DFT results

gaseous CoCp(C4H6), name: (butadiene)(cyclopentadienyl)cobalt
functional: ωB97M-V//ωB97X-D3(BJ)
Co 3d character of the vertically ionized orbital: 83 %
C 2p character of the vertically ionized orbital: 13 %
hole-orbital RMS radius (vertical ionisation): 1.1 Å